HSE predicts that a B substitutional next to a Ga substitutional in silicon (charge -1, spin 1/2, about C3v symmetry, nucleus: Si with 3 Si at 2.34 to 2.37 Å and 1 Ga at 2.43 Å, 3.96 Å from the atom with the most spin, mean of 3 alike) (remark: probably depends on the cell's size; the isotropic part lacks core polarization) has a weakest principal silicon-29 hyperfine coupling of 0.39 MHz, a ²⁹Si hyperfine parameter A<sub>2</sub> (principal values ordered by magnitude) of 1.06 MHz and a largest-magnitude principal component of A(²⁹Si) of -7.89 MHz.